| compound | system | theory | remark | phonon frequency at 50% thermal conductivity accumulation [THz] | MFP at the 50% point of the phonon thermal conductivity accumulation function [nm] |
|---|---|---|---|---|---|
| 3C-SiC | substitutional Ca on the C site, charge state +3, 1 unpaired electron, off-center Ca, free-carrier scattering neglected, defect concentration 1×10²⁰ cm⁻³, T = 300 K, RTA | r²SCAN + T-matrix and Boltzmann transport | this method missed its lab check on dopants that give free carriers; the defect's scattering is probably a little low; leaves out scattering by the defect's spin or reorientation; may not be converged in the phonon mesh | 1.9 | 3900 |